Calculated properties

compound, symmetry, system, method, result
Ba2BiNbO6, P4/mmm, -, DFT-PBE, "near-Fermi-level density of states (DOS, window half-width ≈ 0.2 eV) 0.134 states/eV per atom"
Ru2GeSi, P21, +1.6% uniaxial strain along [001], DFT-PBEsol, longest Ru–neighbour distance in the first coordination sphere 2.950 Å; strain averaged over the two transverse directions -0.564 %
1T-HfSe2, -, -, rev-vdW-DF2, direction-averaged hole mass mh (harmonic mean) 0.240 m_e
RhCo3, R-3m, -, DFT-PBE, a-axis lattice constant 2.585 Å; cell parameter along the c axis 24.78 Å; crystal density 9.715 g/cm^3; mean NN distance 2.501 Å
Cd4MnS5, R3m, -3% biaxial strain in the (0001) plane, WC, calculated VBM–CBM gap 0.3 eV
HfTiSi2, P21/m, +1.6% biaxial strain in the (001) plane, DFT-PBEsol, volume per atom 16 Å³/atom
TaW3N4, Amm2, +2% biaxial strain in the (001) plane, DFT-PBE, a-axis lattice constant 2.951 Å; b 5.919 Å; cell parameter along the c axis 9.890 Å; crystal density 15.16 g/cm^3; mean NN distance 2.216 Å; shortest N nearest-neighbour distance 2.205 Å
Mg2SnSe6S, -, sheet, HSE06@PBE, calculated Eg^dir 2.435 eV